## Fe5Ge [#65]
DFT-r2SCAN results
DOS within ~0.2 eV of EF: 0.547 states/eV per atom
spin polarization near the Fermi level: -40.58 %
largest on-site spin moment: 2.805 μB

## PbGe3 [#122]
r2SCAN+rVV10+SOC results
DOS within ~0.2 eV of EF: 0.049 states/eV per atom

## Sr2IrRhN2 [#47]
DFT-HSE06 results
DOS within ~0.2 eV of EF: 0.249 states/eV per atom

## AgCu [#129]
MS0 results
remark: doubtful: it relaxed to a cell whose proportions differ from the given one's by over 8%
DOS within ~0.2 eV of EF: 0.287 states/eV per atom
average Fermi velocity: 9.781 10⁵ m/s

## Ta4CN3 [#25]
DFT-HSE06 results
DOS within ~0.2 eV of EF: 0.344 states/eV per atom

## HfNi2Si2 [#139], [001] axis strained uniaxially by -1%
DFT-r2SCAN results
DOS within ~0.2 eV of EF: 0.477 states/eV per atom
direction-averaged ωp: 5.547 eV
Drude plasma frequency for light polarized in the basal plane: 4.861 eV
intraband plasma frequency ωp (E ∥ c): 6.713 eV
direction-averaged resistivity scaling figure of merit (ρ0λ): 9.640 10⁻¹⁶ Ω m²
basal-plane resistivity scaling figure of merit (ρ0λ): 11.66 10⁻¹⁶ Ω m²

## NbMnTe4 [P2/m], on the lattice of IrMnTe4
DFT-HSE06 results
DOS within ~0.2 eV of EF: 0.311 states/eV per atom
spin polarization near the Fermi level: 65.34 %
largest on-site spin moment: 4.111 μB

## PdIn [Pm-3m], +0.75% uniaxial strain along [111]
DFT-HSE06 results
DOS within ~0.2 eV of EF: 0.265 states/eV per atom
average Fermi velocity: 12.97 10⁵ m/s
strain energy: 0.563 meV atom⁻¹
axial stress under uniaxial loading (tensile positive): 1.281 GPa

## RhCu5 [#123]
r2SCAN+rVV10 results
DOS within ~0.2 eV of EF: 0.630 states/eV per atom

## BaCuPF [#129]
WC results
DOS within ~0.2 eV of EF: 0.337 states/eV per atom

## In6Al2O [#225], constrained to the Sc6Al2O lattice
HSE03 results
remark: doubtful
DOS within ~0.2 eV of EF: 0.359 states/eV per atom

## PdSi2 [Fm-3m]
DFT (LDA) results
DOS within ~0.2 eV of EF: 0.302 states/eV per atom
average Fermi velocity: 7.731 10⁵ m/s